Pt-Al-In compound PtAlIn (P4/nmm), superlattice with a 1 + 1 repeat by r²SCAN => volume 19 Å³/atom
Sc-Pt-Pd-Cd compound ScPtPdCd (I-4m2) by PBEsol => density of states within about 0.4 eV of the Fermi level 0.439 states/eV per atom
Hf-Sc-Cu-Au compound Hf2Sc4CuAu (Pmmm), superlattice with a 1 + 1 repeat by r²SCAN => volume 21 Å³/atom
Nb-Co-Rh compound Nb6CoRh (P-4m2), superlattice with a 2 + 2 repeat by SevenNet-0 (machine-learned potential) => bulk modulus 201 GPa
Mg-Ru-Ag compound Mg2RuAg (P4/mmm) by WC => density of states within about 0.4 eV of the Fermi level 0.559 states/eV per atom
CaCo2SiGe (I4mm) by SCAN (remark: doubtful: it includes the strain energy of another functional's geometry) => formation energy -0.5 eV/atom
Sc2Pt2Pd2ZnCd (P-4m2), 2 + 2 superlattice by PBEsol => volume 16 Å³/atom
osmium ruthenium nitride (OsRuN4) (Pmn21), superlattice with a 2 + 2 repeat by PBEsol+SOC => density of states within about 0.4 eV of the Fermi level 0.448 states/eV per atom